PdNi$_{3}$Si$_{4}$ (space group P2$_{1}$/m)
functional: DFT (PBE)
mean atomic volume: 13.0 Å³/atom

akimotoite (MgSiO3) (space group R-3), (11-20) surface, 9.4 Å film
functional: PBE+D3
remark: doubtful: it includes the strain energy of another functional's geometry
surface energy per unit area: 1.85 J/m²

antimony sulfide (space group R$\bar{3}$m), freestanding sheet, layer count 2
functional: r2SCAN+D3(BJ)
remark: doubtful
m$_{h}$* (harmonic average over directions): 2.514 m₀

ordered ScIn$_{0.5}$Al$_{0.5}$O$_{3}$ (space group R3), neutral V$_{O}$ (site 1 of 2), 40-atom supercell, referenced to the pure elements
functional: r2SCAN meta-GGA
formation energy E$_{f}$: 6.06 eV

SnSSe (space group P3m1), As$_{Se}$ (site 1 of 2), 1/8 substitution
functional: PBE+D3(BJ)
lattice parameter a: 3.727 angstrom
lattice parameter c: 11.97 angstrom
doped-site bond distance d$_{avg}$, averaged over the 3 nearest neighbours: 2.722 angstrom
relative variation of the volume per atom: -0.391 %

Na$_{3}$BiO$_{4}$ (space group P2/c), neutral V$_{Na}$ (site 3 of 3), supercell size: 32 atoms
functional: HSE06+D3(BJ)
computed energy gap between occupied and unoccupied states: 1.964 eV
total spin moment m$_{s}$ of the cell: 1 μ_B
largest local spin magnetic moment μ$_{spin}$: 0.445 μ_B

LaRu$_{3}$SiGe (space group P6$_{3}$/mmc)
functional: r2SCAN meta-GGA
remark: doubtful: it includes the strain energy of another functional's geometry
ΔH$_{f}$: -0.55 eV per atom

Sb4Se3Te2S (space group Pm)
functional: PBE+D3(BJ)
modulus of rigidity (Hill average): 23.69 GPa
VRH Young's modulus: 58.55 GPa
max. Γ phonon freq. (computed cell): 224.9 cm^-1
Sb$_{4}$Se$_{3}$Te$_{3}$–Sb$_{4}$Se$_{3}$S$_{3}$ mixing energy (P2/m endmembers as reference): 16.09 meV atom⁻¹
ν$_{H}$: 0.236

ordered Hf$_{0.75}$Zr$_{0.25}$S$_{1.25}$Se$_{0.75}$ (space group Cm), neutral Se$_{S}$ (site 2 of 5), 24-atom supercell, referenced to the pure elements
functional: PBE+D3(BJ)
formation energy E$_{f}$: 0.55 eV

MgCdZnTe$_{3}$ (11$\bar{2}$0) (space group P3m1), d$_{slab}$ = 9.1 Å
functional: DFT (PBE)
surface energy per unit area: 0.23 J/m²

Cu$_{3}$Ru (space group Pm$\bar{3}$m)
functional: PET-OMat-S (machine-learned potential)
ΔH$_{f}$: 0.29 eV per atom

Hf6Al2CN (space group C2/m), neutral Al vacancy, 30-atom cell, from the pure elements
functional: DFT (PBE)
remark: doubtful: it includes the strain energy of another functional's geometry
formation energy E$_{f}$: 2.79 eV

CoNi$_{3}$Si$_{8}$ (space group Pm$\bar{3}$m), Au$_{Ni}$, 1/6 substitution
functional: r2SCAN meta-GGA
density of states within about 0.4 eV of the Fermi energy: 0.222 states/eV per atom

nickel monosilicide, film with its surfaces parallel to the (001) planes, ≈8-Å-thick layer
functional: DFT (PBEsol)
density of states within about 0.2 eV of the Fermi energy: 0.430 states/eV per atom

gallium(III) phosphide (space group I$\bar{4}$m2), Zn$_{Ga}$, 25% Zn-doped, under +1.5% (001) epitaxial strain
functional: DFT (PBEsol)
lattice parameter a: 3.901 angstrom
lattice parameter c: 5.309 angstrom
doped-site bond distance d$_{avg}$, averaged over the 4 nearest neighbours: 2.347 angstrom
relative variation of the volume per atom: -0.983 %

HfMoAs$_{2}$ (010) (space group Imm2), d$_{slab}$ = 5.3 Å
functional: DFT (PBEsol)
density of states within about 0.2 eV of the Fermi energy: 0.831 states/eV per atom